Simulation summary

r2SCAN gives Cs₂Pt(CN)₄ [#140] a volume of 22 Å³ per atom.

r2SCAN gives BaSr(O₂)₂ [#2] a volume of 16 Å³ per atom.

HSE06 predicts that Ba3PON3 [P213] has a computed band gap of 3.5 eV.

r2SCAN predicts that CaNiAs₂ (001) [#63] (ISPIN = 1) has a work function of 4.0 eV.

r2SCAN predicts that CeTm₂Co [#62] has a shear modulus of 26 GPa and a Young's modulus of 67 GPa.

r2SCAN gives Hf₃MnBe₅ [#189] a volume of 14 Å³ per atom.

r2SCAN+rVV10 predicts that GeV₂O₇ [#12] has a volume of 11 Å³ per atom.

r2SCAN predicts that Mg₃Ni₂ [#136] has an energy of formation of -0.1 eV per atom.